Simulation summary

crystal  symmetry  method  remark  enthalpy of mixing ΔH_mix from the Amm2 end members Ti₄Fe₂As₃ and Zr₄Fe₂As₃ [meV atom⁻¹]
orthorhombic Fe₂Ti₂Zr₂As₃  Amm2, No. 38  DFT (PBEsol)  doubtful: the cell and its end members may not have kept one structure  -34.65